Calculated properties

## Si-I, substitutional vanadium, charge 0, spin 1/2, about D2d symmetry, nucleus: Si with 4 Si at 2.36 Å, 5.94 Å from the atom with the most spin, mean of 4 alike
r²SCAN on HSE06 geometries results
remark: the ground state is unsure; sensitive to the k-mesh; the isotropic part lacks core polarization
A_iso(²⁹Si): 3.57 MHz
²⁹Si anisotropic HFCC A_aniso (A∥ = A_iso + 2A_aniso): 0.92 MHz

## α-quartz SiO₂, pair made of a C dopant on an O site and a Sn dopant on a Si site, charge -1, spin 1/2, about C1 symmetry, nucleus: Si with 3 O at 1.62 to 1.65 Å and 1 C at 1.78 Å, 1.78 Å from the atom with the most spin
hybrid DFT (HSE06) results
remark: the isotropic part lacks core polarization
A_iso(²⁹Si): 41.3 MHz
²⁹Si anisotropic HFCC A_aniso (A∥ = A_iso + 2A_aniso): -2.69 MHz

## 4H-SiC (P6₃mc, #186), Cr dopant on a Si site, 4H polytype, charge +1, spin 1/2, on the hexagonal site of Si, about C1 symmetry, nucleus: Si with 4 C at 1.88 to 1.91 Å, 3.1 Å from the atom with the most spin, mean of 3 alike
PBEsol on HSE06 geometries results
remark: the isotropic part lacks core polarization
A_iso(²⁹Si): -14.8 MHz
²⁹Si anisotropic HFCC A_aniso (A∥ = A_iso + 2A_aniso): -0.89 MHz

## zinc-blende SiGe (F-43m), vacancy of Ge next to interstitial F, an ordered alloy, charge -1, spin 1, about Cs symmetry, nucleus: Si with 4 Ge at 2.40 to 2.41 Å, 2.41 Å from the atom with the most spin, mean of 2 alike
hybrid DFT (HSE06) results
remark: the isotropic part lacks core polarization
A_iso(²⁹Si): -10.3 MHz
²⁹Si anisotropic HFCC A_aniso (A∥ = A_iso + 2A_aniso): -2.57 MHz

## sinoite (Si₂N₂O), pair made of a C dopant on a N site and a N vacancy, charge -1, spin 1/2, about C1 symmetry, nucleus: Si with 1 O at 1.64 Å and 2 N at 1.72 to 1.75 Å, with the most spin
r²SCAN on HSE06 geometries results
remark: the isotropic part lacks core polarization
A_iso(²⁹Si): -825 MHz
²⁹Si anisotropic HFCC A_aniso (A∥ = A_iso + 2A_aniso): -46.5 MHz

## beta-Si₃N₄, N self-interstitial, charge -2, spin 1/2, about C1 symmetry, nucleus: Si with 5 N at 1.77 to 1.86 Å, 1.79 Å from the atom with the most spin
hybrid DFT (HSE06) results
remark: this charge is never the stable one; the isotropic part lacks core polarization
A_iso(²⁹Si): 42.3 MHz
²⁹Si anisotropic HFCC A_aniso (A∥ = A_iso + 2A_aniso): -3.42 MHz